At the PBEsol on HSE06 geometries level, an O-site vacancy paired with a Si-for-Hf substitution (VO–SiHf) in ferroelectric orthorhombic HfO2 (charge +1, spin 1/2, on the O site with 4 Hf at a mean 2.18 Å, about C1 symmetry, nucleus: Hf with 7 O at 2.06 to 2.24 Å, 3.77 Å from the atom with the most spin) (remark: the electron may be partly the host's own) shows a N↑ − N↓ in the atom's Voronoi cell of 0.005 electrons.
According to optB88-vdW on rev-vdW-DF2 geometries, an ordered monolayer of the carboxylic acid C12H22O2 (R-COOH → RCOO* + H*, R = undec-10-enyl, H* on a surface anion) on bare AlN(10-10) (remark: this kind of calculation missed its lab check) has a surface density that minimises the energy per adsorbed molecule (2.59, 3.24 and 4.32 compared) of 3.24 molecules/nm².
According to HSE06 on r2SCAN geometries, an O atom (bonded to 1 In and 2 Ga at 1.84 to 2.17 Å) in a-InGaO (In:Ga = 1:2) (defect-free, melt-quenched sample 6) (remark: such values missed their lab check; a learned potential made the glass) has a ¹⁷O NMR quadrupolar coupling parameter C_Q of -5.56 MHz.
According to transition-state theory on rev-vdW-DF2//r2SCAN+rVV10, the reaction NH3(g) → NH2* + H* (dissociative adsorption) at the two atoms of one dimer (bare As and bare As) on β phase of the clean GaAs(001)-c(4×4) surface (dimer at the centre of its block, simulation cell of 1.28 nm²) (remark: r2SCAN+rVV10 missed its lab check on barriers) has a log10 r (r in s⁻¹ per free site), from the gas phase at 1 Torr and 400 °C of -11.6, a log10 r (r in s⁻¹ per free site), from the gas phase at 1 Torr and 550 °C of -8.9, a log10 r (r in s⁻¹ per free site), from the gas phase at 1 Torr and 700 °C of -7.0 and a log10[k(400 °C)/s⁻¹], starting from the adsorbed state of -4.5.
At the r²SCAN level, Si-site Mo at the Si-core Frank partial dislocation of vacancy character in SiC [P6_3mc] (4H polytype, b = 1/4[0001], ξ along ⟨11-20⟩, faulted (0001) plane, lowest-energy core among those searched, 12.3 Å line length per defect) (remark: this method missed its lab check in Si) shows an Eb to the dislocation (q = 0, Eb > 0 attractive) of 1.42 eV, an Eb to the dislocation (q = +2, Eb > 0 attractive) of 1.57 eV and an Eb to the dislocation (q = +1, Eb > 0 attractive) of 1.51 eV.
According to r2SCAN + harmonic transition-state theory, a Si dangling bond (backed by two Si and one Ge, a model of the Pb1 centre) near the interface of SiO2 on Si0.75Ge0.25(001) strained to Si (1.0 Å into the Si0.75Ge0.25 from interface 1, total charge 0, reaction: Si• + NH3 → Si-NH2 + H) (remark: one path at one site in one model; the bonds that change differ from those named; the released atom ends up bonded, not free; only H's modes are counted; no tunnelling; not checked against measurements) has a forward H/D kinetic isotope effect at 125 °C of 5.2 and a forward H/D kinetic isotope effect at 400 °C of 2.7.
At the r²SCAN level, the nearest metal to an H on metal at an O vacancy holding two H (charge 0) in a-InGaZnO (In:Ga:Zn = 3:1:2) (remark: such values missed their lab check, which had only other elements; a learned potential made the glass; some sites include a lasting rearrangement of the glass) shows an unsigned ¹¹⁵In QCC (C_Q), avg. of 8 In sites of 196 MHz, a magnitude of the ¹¹⁵In NQCC C_Q, lowest of 8 In-occupied sites of 103 MHz, a maximum magnitude of the ¹¹⁵In quadrupolar coupling constant C_Q over 8 In sites of 283 MHz, a SD (1σ) of abs(C_Q) for ¹¹⁵In over 8 In sites of 56 MHz, a mean abs(C_Q) of ¹¹⁵In over 3 sites coordinated by 4 O and 1 H of 187 MHz and a mean abs(C_Q) of ¹¹⁵In over 3 sites coordinated by 5 O and 1 H of 224 MHz.
According to harmonic transition-state theory on rev-vdW-DF2, the splitting of surface-bound Ta(CH3O)5(NH3) into surface-bound Ta(CH3O)5 and NH3 on the nitrogen-terminated (10-11) face of the epsilon phase of TaN (remark: this method missed its lab check on barriers) has a log₁₀ of the forward rate constant kf (s⁻¹) at 200 °C of 12.2, a log₁₀ of the forward rate constant kf (s⁻¹) at 300 °C of 12.6, a log₁₀ of the forward rate constant kf (s⁻¹) at 400 °C of 12.8 and a log10 of the reverse reaction rate per site in s⁻¹ at unit coverages and 300 °C of -0.2.
According to DD-r2SCAN, a Ni-for-Ti substitution (NiTi) in anatase (TiO2) (total spin moment of 1 μB in the +1 charge state and 0 μB in the 0 charge state) (remark: the same atoms are lower as another defect; a lower electronic state was found; from an extrapolated curve; such values missed their lab check) has an E(q = +1, Req of q = 0) − E(q = +1, Req of q = +1) of 1.24 eV and a Huang–Rhys factor in charge state +1, starting from the geometry of charge state 0 of 32.
According to r²SCAN, the substitutional Al-Ti pair (both on Mo sites) in Mo [Im-3m] (cell with 108 lattice sites, actual separation 4.47 Å, nominal site separation 4.46 Å, 2 mutual host neighbours) has a relaxation volume change ΔV_rel on pairing of 0.0 Å3, a max. displacement of a matrix atom of 0.04 Å, a q_Bader(Al) of 1.04 e, a d_min(Al-Mo) of 2.76 Å, a displacement of Al from the ideal lattice site of 0.00 Å and a q_Bader(Ti) of 1.21 e.
According to HSE06, a F-for-O substitution paired with an Al-for-Sn substitution (FO–AlSn) in rutile SnO2 [P4_2/mnm] (charge +1, spin 1/2, about Cs symmetry, nucleus: Sn with 6 O at 2.06 to 2.07 Å, 4.62 Å from the atom with the most spin) (remark: the isotropic part lacks core polarization) has a ¹¹⁹Sn isotropic hyperfine parameter of 14.7 MHz and a ¹¹⁹Sn dipolar hyperfine coupling T (A∥ = a_iso + 2T) of 0.37 MHz.
According to HISS, an O vacancy near the interface of orthorhombic Hf0.5Zr0.5O2(100) on amorphous Al2O3 (0.1 Å into the amorphous Al2O3 from interface 2, at a site bonded to 2 Al + 1 Hf + 1 Zr) (remark: one site in one model; a lower structure may be missing; the same calculation in HSE06 missed its lab check) has a Hubbard U of the defect level, U_eff, with q = +1 as the middle charge state of -0.33 eV.
At the r2SCAN+rVV10//rev-vdW-DF2 level, the bond-breaking step that turns adsorbed CHC(C)NH2 into adsorbed CHC(C)NH plus hydrogen adatom on Co/Si-terminated CoSi2(110) (remark: the same calculation in rev-vdW-DF2 missed its lab check) shows an activation energy (Ea) relative to the adsorbed reactant state of 0.67 eV.
At the DD-r2SCAN level, a N substitutional paired with an Al substitutional (NC–AlC) in C [Fd-3m] (energetically preferred configuration in each charge state) shows a lowest eigenvalue of the elastic dipole tensor in charge state +1, with the Fermi level at the VBM (positive for lattice expansion) of 22.5 eV, a middle of the three eigenvalues of the elastic dipole P, charge state q = +1, Fermi level pinned at the VBM, P > 0 for expansion of 28.7 eV and an elastic dipole tensor, max. principal value (q = +1, EF at VBM, > 0 for expansion) of 31.2 eV.
According to r2SCAN on r2SCAN+rVV10 geometries, a surface O atom (bonded to H and 3 La; donating an H bond to O; 0.8 Å below the adsorbate-free surface's top heavy atom) beside reacted HCOOH (split into CHO2 (on La) and H (on O)) on hydroxyl-terminated hexagonal La2O3(0001) with a surface OH density of 10.0 nm⁻² (adsorbed at a surface density of 0.83 × 10¹⁴ per cm²) (remark: one of several forms of this termination; the surface is metastable, as it has a lower form; other products may be lower) has a ground-state partial charge on O from Bader analysis of -1.42 e.
According to r2SCAN+rVV10, a surface N atom (bonded to 3 Ga, and to Pt of the adsorbate; 0.1 Å above the adsorbate-free surface's top heavy atom) beside reacted Pt(MeCp)Me3 (split into C8H13Pt (on Ga and N) and CH3 (on Ga)) on clean GaN(10-10) (adsorbed at a surface density of 1.01 × 10¹⁴ per cm²) (remark: other products may be lower) has a distance from N to its nearest bonded Ga neighbour of 1.90 Å, a longest N–Ga bond length of 1.96 Å and an interatomic distance of the N-Pt bond (substrate to adsorbate) of 2.35 Å.